PBE0@PBE run on alpha-mercurous molybdate (C2/c) finished: calculated lowest direct bandgap = 3.382 eV
GGA-PBE run on GaCdInO4 (R3m), at 7.5 GPa finished: calculated lowest direct bandgap = 0.886 eV
r2SCAN+D4 run on ordered CsO3I0.5Br0.5 (Cm), -3% biaxial strain parallel to (001), zero out-of-plane strain finished: calculated lowest direct bandgap = 3.136 eV
HSE06@PBE run on zinc-blende AlP (F-43m) finished: calculated lowest direct bandgap = 3.971 eV; vs measured: smallest direct gap = 3.6 eV (cubic, 4.2 K, at Γ point)